First-principles data

| crystal | symmetry | case | functional | remark | result | lab value |
|---|---|---|---|---|---|---|
| ScIn2GaN4 | C2/m | silicon at the gallium position (SiGa), 1 in 6 | HSE | - | theoretical largest energy gap near the Fermi level 1.856 eV; theoretical HOMO-LUMO gap 0.000 eV | - |
| SnSiGe2 | P-4m2 | boron at the silicon position (BSi) (site 2 of 2), 1 in 6 | HSE | - | theoretical largest energy gap near the Fermi level 0.219 eV; theoretical HOMO-LUMO gap 0.000 eV | - |
| KVS2O8 | C2/m | - | HSE | doubtful | theoretical largest energy gap near the Fermi level 2.823 eV | - |
| Ga2AsSb | Pmn21 | - | HSEsol | - | theoretical largest energy gap near the Fermi level 0.787 eV; theoretical HOMO-LUMO gap 0.787 eV | GaAs0.5Sb0.5 (alloy, F-43m): band gap = 0.81 eV |